Task: estimate the r²SCAN result for Tl$_{3}$POS$_{3}$ [P$\bar{1}$].
Answer: magnetic moment per atom 0.00 μB per atom

Task: estimate the r²SCAN result for B2 YAu [Pm-3m].
Answer: magnetic moment per atom 0.00 μB per atom